Simulation summary

When TiNbN2 (R-3m) is calculated with DFT (r2SCAN), the net magnetic moment μ is 0.00 μB/atom.
When Bi8Ge3O18 (Cc) is calculated with DFT (r2SCAN), the net magnetic moment μ is 0.00 μB/atom.